Calculated properties

Zn2Hg4Se3Te2S (space group #8) | HSE (remark: doubtful: it includes the strain energy of another functional's geometry) | energy of mixing ΔE_mix (reference states: Hg4Zn2Se3Te3 and Hg4Zn2Se3S3, both in space group P3m1): 7.033 meV/atom